r2SCAN+rVV10 gives an F atom (bonded to Si of the surface; one of 3 alike) of reacted ClF3 (split into Cl (on Si) and 3 × F (on Si)) on fully H-covered Si(110) (one terminal H per top Si) (coverage 0.80 per nm²) (remark: other products may be lower) a F(adsorbate)-Si(surface) bond distance of 1.58 angstrom and a perpendicular height above the outermost heavy atom of the adsorbate-free substrate of 2.8 angstrom.
DFT-r2SCAN predicts that F on O's site next to P on Si's site in Si2N2O (space group Cmc21) (charge 0, C1 symmetry) has a F–Si bond length at the defect of 1.585 angstrom and a net spin magnetic moment of 0 Bohr magnetons.